nitryl fluoride (Cmc21, no. 36), (201) facet; r2SCAN+rVV10; surface formation energy: 0.15 J/m2
Sr3AlO4Cl (P4/ncc), no spin; DFT (r2SCAN); D_calc: 4.30 g/cm3; cohesive energy Ec: 5.38 eV/atom
CdErRbCl6 (P312, no. 149); r2SCAN+rVV10; incompressibility: 10 GPa
MoLi4O5 (C2/c, no. 15); r2SCAN+U; net magnetic moment μ: 0.00 μB/atom